Computed values

1. Hf5Ti3C2N4 in P1: HISS (remark: doubtful: it includes the strain energy of another functional's geometry) alloy formation enthalpy from the P1 parent compounds Hf4CN2 and Ti4CN2 47.56 meV/atom
2. Ca3Mg4Sc in P4/mmm, point defect Eu_Ca (next to 5 Ca, 8 Mg and 1 Sc), sublattice concentration 1/12: DFT (r2SCAN) (remark: doubtful: it includes the strain energy of another functional's geometry) substitution energy E_sub -0.1 eV
3. Ti3Mo2Si3 in Amm2: SCAN+rVV10 density of states within about 0.4 eV of the Fermi energy 0.689 states/eV per atom
4. Nb3W2Mo2 in R-3m: PET-OMAD-S (machine-learned potential) volume per atom 16 Å³/atom